DFT results

1. Cs4H4TeS3 [Cm, no. 8]: GGA-PBEsol average distance from the Cs site to its first coordination shell 3.083 Å